Formula & System & Theory & Remark & Result \\
\hline
nitrided SiO2/Si(001) & Si atom (bonded to 1 F at 1.58 Å and 3 O at 1.61 Å; bonded to the added F; 5.7 Å into the amorphous SiO2 from the other interface) at a Si dangling bond (backed by three O) with added F (charge 0; 5.6 Å into the amorphous SiO2 from the interface) in a stack & r2SCAN ΔSCF on HSE06 geometries & atoms' shifts narrowly missed their lab check; one small model of the interface; the frozen core made Si's shifts 12% too large in test molecules; includes this model's interface dipole & ΔE_B(Si 2p) referenced to the mean E_B inside the Si without the defect 4.59 eV \\
SiO2 on (11-20) 4H-SiC & Si atom (bonded to 2 O at 1.63 to 1.77 Å and 2 C at 1.86 to 1.88 Å; 3.2 Å from the defect's centre; 0.7 Å into the 4H-SiC from the interface) at a Si vacancy (charge +1; spin moment 1 μB; 0.7 Å into the 4H-SiC from the interface) in a stack & PBEsol ΔSCF on HSE06 geometries & atoms' shifts narrowly missed their lab check; one small model of the interface; the mean of any spin-split line; includes a wider rearrangement of the stack; atoms move off their sites; the frozen core made Si's shifts 12% too large in test molecules & Si 2p core-level shift relative to the same atom in the defect-free structure 1.51 eV \\